DFT results

At the PBE0-D3(BJ) level, the gas-phase reaction cyclo[CH2CH2CH2CH2CH2] → cyclo[CH2CH2CH2CHCH] + H2 shows a magnitude of the imaginary frequency at the transition state of 1841 cm^-1, a shortest C-H distance in the transition state (breaking bond) of 1.546 Å, a longest C-H distance in the transition state (breaking bond) of 1.567 Å and a transition-state H–H distance for the bond being formed of 1.003 Å. At the PBE0-D3(BJ) level, the gas-phase reaction GaMe2(OiPr) + H2O → GaMe2(OH) + iPrOH shows a magnitude of the imaginary frequency at the transition state of 867 cm^-1, a breaking O-H bond length in the transition state of 1.195 Å, a breaking Ga-O bond length in the transition state of 1.981 Å, a r‡(O···H), forming of 1.234 Å and a r‡(Ga···O), forming of 2.015 Å. At the PBE0-D3(BJ) level, the gas-phase reaction Ge(OEt)4 → Ge(OH)(OEt)3 + C2H4 shows a magnitude of the imaginary frequency at the transition state of 1802 cm^-1, a breaking C-H bond length in the transition state of 1.328 Å, a breaking O-C bond length in the transition state of 1.995 Å and a r‡(O···H), forming of 1.343 Å. At the PBE0-D3(BJ) level, the gas-phase reaction CH3N(CH3)CHO → HN(CH3)2 + CO shows a magnitude of the imaginary frequency at the transition state of 1862 cm^-1, a C-H bond length in the transition state (breaking bond) of 1.258 Å, a C-N bond length in the transition state (breaking bond) of 1.683 Å and a d(N–H) at the transition state for the incipient bond of 1.329 Å.